Computed values

compound; symmetry; case; functional; remark; result
ZrO2:Sr (Pca2₁, 3.12% cation-site substitution, 1.56% of O sites vacant for charge balance); -; (111) film at -3% biaxial strain, one quasi-random Zr31SrO63 cell, uniform polarization reversal with oxygen crossing the cation planes, through Pbcm; r2SCAN+rVV10; not checked against measurements; "ΔEsw (switching barrier) 101.6 meV per formula unit; E_reversed − E_initial (dopants fixed in place) -2.8 meV per formula unit; switched charge density along c divided by two (Ps) 61.3 μC/cm2; spontaneous polarization along the film normal 37.0 μC/cm2"
the gas-phase reaction VCl3(OSiMe3) → VCl3 + OSiMe3; -; -; a collision-limit estimate on CCSD(T)//PBE0-D3(BJ); "not checked against measurements; the program warned about an electronic state"; "log10 of an upper bound on the high-pressure rate constant in s⁻¹ at 200 °C -27.4; log10 of an upper bound on the high-pressure rate constant in s⁻¹ at 300 °C -19.2; log10 of an upper bound on the high-pressure rate constant in s⁻¹ at 400 °C -13.5"
reaction Cu(dmap)2* + H* → Cu(dmap)* + Hdmap* on Al-terminated θ-CuAl2(001); -; Hdmap: 1-dimethylamino-2-propanol, dmap: 1-dimethylamino-2-propoxide; RPBE//rev-vdW-DF2; an earlier saddle may be higher; activation energy relative to the separately adsorbed reactants 1.50 eV
cyclo[C(CH3)(SiH3)CHCHCHCH](ad) → CH3C5H4(ad) + SiH3(ad) on PtSi(011) (Si-terminated, axes b < a < c); -; -; r2SCAN+rVV10//rev-vdW-DF2; not checked against measurements; reaction energy with each species adsorbed separately -0.69 eV
Si(100)-(2×1):H (one H on each dimer atom) after adsorbing 0.8 HF per nm²; -; 1.18 nm² cell; rev-vdW-DF2//r2SCAN+rVV10; "a rebuilt layer, which a real surface needn't reach; r2SCAN+rVV10 missed its lab check on level shifts"; vacuum-level shift ΔE_vac from the unmodified surface, with the slab-interior potential as reference 0.15 eV
CuCl (110) surface; -; reaction Cu* + CNCH3(g) → Cu(CNCH3)* at a top Cu atom (originally bonded to 3 Cl), 1.60 nm² cell; RPBE//r2SCAN+rVV10; "not checked against measurements; the whole slab distorted, so it may not be the real surface"; reaction energy for uptake of the ligand -0.88 eV
adsorbate-free Ru (0001) facet; -; "Cl atom (in Cl4Ta; bonded to Ta) of the adsorbed product of the step TaCl5 → TaCl4* + Cl*, coverage 0.99 per nm²"; r2SCAN on r2SCAN+rVV10 geometries; the product may have lower forms; "Bader atomic charge q(Cl) in the electronic ground state -0.56 e; Q_Bader of Cl (final state, incl. core-hole charge) 0.03 e; adsorbate Bader electron gain in the core-hole state (overstates charge transfer) 0.76"
coherently strained W on Zn(0001); -; 3 monolayers; r2SCAN+rVV10; -; "WF 5.70 eV; shortest interfacial bond length to substrate Zn 2.81 Å; first-layer Bader charge per atom 0.03 e; magnitude of the Hirshfeld spin moment per top-layer atom 0.00 Bohr magnetons; Ed − EF of the surface layer 0.03 eV"
the intermediate in the aqueous cleavage of the Si-H bond of Si(OSiH3)(SiH3)(OH)-H (a cluster model of silicon with oxygen) by water; -; "3 further explicit waters, in pure water, associative path; at this point: adduct"; B3LYP-D4/C-PCM; -; silicon–hydrogen separation along the bond to the leaving group 1.497 Å
vitreous InGaZnO4; -; reaction Zn-O + H2O → Zn-OH + H-O of one molecule with one Zn-O bond, at one 1.97 Å bond picked for a low transition state, with the attacked Zn bonded to 4 O, and the leaving O to 2 Zn and 2 In at angles of 84°, 113° and 166° to the bond; r2SCAN+rVV10; "barely checked against measurements; a learned potential made the glass; other bonds change too; probably about 0.2 eV too low, to judge by coupled cluster on molecules; the search is unsure in glasses with a metal; includes the molecule's move from another atom, where it may react more easily; the attacked bond doesn't fully break"; activation energy relative to the molecule's lowest-energy state next to the bond 0.29 eV
amorphous Si3N4, surface groups: 4.3 NH2/nm² + 4.3 NH/nm²; -; "reaction CHO2* + H* → H2 + CO2* at a full inhibitor layer of HCOOH (bound by HCOOH + NH2* → CHO2* + NH3; 4.3 per nm²), 1.16 nm² cell"; r2SCAN+rVV10; "one patch of a glass that a learned potential made; the slab has a lower form"; "H-H separation at the saddle point (bond formed in the reaction) 0.80 Å; C–H separation at the saddle point for the bond that breaks 1.87 Å; N–H separation at the saddle point for the bond that breaks 1.77 Å; minimum possible magnitude of the transition state's imaginary frequency 609 cm^-1; Ea(with ZPE) − Ea(without ZPE) -0.22 eV"
t-HfO2 (110) slab in vacuum (P42/nmc, 8 cation layers); -; indexed on a 3.6 × 3.6 × 5.2 Å cell, with 2 H2O taken up on each face per 26 Å² cell; HSE06 on r2SCAN+rVV10 geometries; "not checked against measurements; it may have no barrier to the lower form; sensitive to the arrangement of H; only metastable"; "abs(E_vac(top face) − E_vac(bottom face)) 0.01 eV; ΔIP vs. bare film (bulk VBM reference, mean of both surfaces) -2.29 eV"
aqueous speciation reaction [WO(OH)3(H2O)2] + Cl⁻ + H⁺ = [WOCl(OH)2(H2O)2] + H2O; -; -; ωB97M-V/SMD//B3LYP-D4 with 12 explicit outer waters; not checked against measurements, and ωB97M-V/SMD's mean absolute error on binding constants is 1.8 log units; "log K at 25 °C 0.4; standard Gibbs free energy of reaction at 25 °C -2.3 kJ/mol"
gas-phase reaction Al(CH2CHCH2)Cl2 → AlHCl2 + CH2CCH2; -; -; transition-state theory on ωB97M(2)//PBE0-D3(BJ) with Lindemann falloff; "the same calculation in ωB97M-V missed its lab check on main-group rates; a bond opens before this saddle, over an unknown barrier"; log10 of the upper limit to the rate constant in s⁻¹ at 300 °C in 100 Pa of N2 -5.3
MgO; Fm-3m, #225; recoiling Mg atom, bonded to 6 O, 184-atom cell at 0 K, kicked along [-0.1 0.11 -1], 8° from pointing at a bonded neighbour, on a line that passes 0.3 Å from the O atom 2.1 Å ahead; r2SCAN molecular dynamics; -; "maximum PKA displacement at a recoil energy of 11.9 eV 0.95 Å; maximum PKA displacement at a recoil energy of 17.2 eV 1.08 Å; maximum PKA displacement at a recoil energy of 24.8 eV 1.23 Å; maximum PKA displacement at a recoil energy of 35.7 eV 1.44 Å; maximum PKA displacement at a recoil energy of 42.8 eV 1.59 Å; maximum PKA displacement at a recoil energy of 51.4 eV 1.78 Å"
H-covered 4H-SiC(0001) with bilayer steps; -; reaction SiCl2(g) + H* → SiHCl2* (insertion in a surface bond) at a surface C atom at a step's edge, 2.62 nm² cell; rev-vdW-DF2//r2SCAN+rVV10; not checked against measurements; "pre-reaction adsorption energy, negative when bound -0.44 eV; reaction energy relative to the separated reactants -1.04 eV"
SiH4 adsorbed on amorphous SiO2 with 2.1 OSiMe3 and 2.1 OH per nm²; -; coverage 0.69 per nm², intact; HSE06-D3//r2SCAN+rVV10; "not checked against measurements; distant slab atoms move, so it may depend on the cell's size; one small patch, and a learned potential made the glass; the surface is metastable, as it has a lower form"; adsorption energy, defined as E(adsorbate/surface) − E(surface) − E(free adsorbate) -0.39 eV
body-centered cubic Mo; -; vacancy-assisted diffusion of substitutional Mn on Mo sites, path: the lowest for long-range travel; DFT-PBEsol; -; migration barrier 1.14 eV
α-Al2O3; R-3c; Cl on O's site next to Si on Al's site, charge 0; DFT-r2SCAN; such values missed their lab check, which had only other elements; "Al 2p binding energy shift relative to defect-free bulk in the initial-state approximation (single atom 2.6 Å from the defect centre) 0.30 eV; Al 2p binding energy shift relative to defect-free bulk in the initial-state approximation (single atom 2.8 Å from the defect centre) -0.29 eV; Al 2p binding energy shift relative to defect-free bulk in the initial-state approximation (single atom 3.2 Å from the defect centre) -0.14 eV; Al 2p binding energy shift relative to defect-free bulk in the initial-state approximation (single atom 3.5 Å from the defect centre) 0.09 eV; Al 2p binding energy shift relative to defect-free bulk in the initial-state approximation (single atom 3.7 Å from the defect centre) -0.18 eV; Al 2p binding energy shift relative to defect-free bulk in the initial-state approximation (single atom 4.0 Å from the defect centre) -0.38 eV"
amorphous mixed oxide of indium, gallium and zinc in the atomic proportions 1:1:4; -; "Zn atom (bonded to 5 O; 2.99 Å from the defect) at interstitial H (charge -1; as a hydroxyl; nearest metals Zn at 2.5 Å, In at 2.5 Å, Zn at 2.6 Å, Zn at 2.6 Å and In at 2.7 Å)"; LAK on r2SCAN geometries; "such values missed their lab check; a learned potential made the glass; it may ionize in a larger cell; metals trap two of the electrons, and in HSE06 such forms are almost never as stable as charge +1; includes a lasting rearrangement of the glass; the sign means little, as η is near 1"; zinc-67 quadrupolar coupling C_Q 21.3 MHz
the gas-phase insertion SiBr4 + SiH2 → SiH2BrSiBr3; -; -; PW6B95-D3(BJ)//ωB97X-D3(BJ); -; enthalpy change of the reaction at 298 K -246.0 kJ/mol
bixbyite In2O3; -; Ga-for-In substitution, S6-symmetric In site, neutral, 1e20 defects/cm³; PBEsol (partly with r2SCAN force constants) + T-matrix and Boltzmann transport; the same calculation in r2SCAN missed its lab check; "avg. phonon-defect scattering rate (ΔM only, f = 0.5 THz) 0.0026 ns⁻¹; avg. phonon-defect scattering rate (ΔM only, f = 1 THz) 0.041 ns⁻¹; avg. phonon-defect scattering rate (ΔM only, f = 1.5 THz) 0.21 ns⁻¹; avg. phonon-defect scattering rate (ΔM only, f = 2 THz) 0.76 ns⁻¹; avg. phonon-defect scattering rate (ΔM only, f = 3 THz) 8.2 ns⁻¹; avg. phonon-defect scattering rate (ΔM only, f = 4 THz) 16 ns⁻¹"
second transition state in the aqueous cleavage of the Si-N bond of Si(NH2)2F-NHSiH3 (a cluster model of silicon nitride) by F⁻; -; "1 further explicit water, etchant at 1 mol/L, associative path; at this point: Si-N breaks and H transfer"; B3LYP-D4/C-PCM; -; "silicon–nitrogen separation along the bond to the leaving group 2.920 Å; magnitude of the unstable-mode frequency 89 cm^-1"
a single Cu adatom on Cu(111) with a quarter monolayer of S; -; -; r2SCAN+rVV10 in VASP; "not checked against measurements; the added element's arrangement is assumed"; lowest hopping diffusion barrier 0.497 eV